First-principles data

one Ne atom on free-standing graphene with a four-atom hole (one C and its three neighbours) (saddle-point configuration for penetration) was studied in r2SCAN+rVV10 (remark: the spin state depends on the k-mesh), where its total spin magnetic moment equals 1 Bohr magnetons.
a near-interface V_As in a pseudomorphic In$_{0.5}$Al$_{0.5}$As/In$_{0.5}$Ga$_{0.5}$As(001) heterostructure (in the In$_{0.5}$Ga$_{0.5}$As, 9.5 Å away from interface 2, site bonded to 2 gallium and 2 indium atoms) was studied in hybrid DFT (HSE06) (remark: one site in one model), where its M$_{tot}$ (spin) for charge state -1 equals 0.00 Bohr magnetons and its shortest Ga–In separation across the vacancy, charge state -1 equals 2.83 Å.
an O vacancy with added N near the SiO$_{2}$/GaN(1$\bar{1}$00) interface (within non-crystalline SiO$_{2}$, 0.7 Å from interface no. 1) was studied in hybrid DFT (HSE06) (remark: one site in one model), where its M$_{tot}$ (spin) for charge state -1 equals 0.00 Bohr magnetons, its nearest-neighbour distance of the N atom (N–Si), q = -1 equals 1.687 Å and its intrinsic atomic orbital charge, N atom, q = -1 equals -1.10 e.
Within hybrid DFT (HSE06), the O interstitial near the amorphous Al$_{2}$O$_{3}$/bixbyite In$_{2}$O$_{3}$(001) interface (2.7 Å into the amorphous Al2O3 from interface 2, bonded to 1 Al + 1 In + 1 O at charge +2, bonded to 3 Al at charge -2) (remark: one site in one model; the defect moves or rebonds away from this site; its depth differs with its charge) is found to have a M$_{tot}$ (spin) for charge state -1 of 1 Bohr magnetons, a nearest-neighbour distance of the O atom (O–Al), q = -1 of 1.793 Å, an intrinsic atomic orbital charge, O atom, q = -1 of -0.70 e and a maximum on-site spin moment from Hirshfeld partitioning, on O, charge state -1 of 0.48 Bohr magnetons.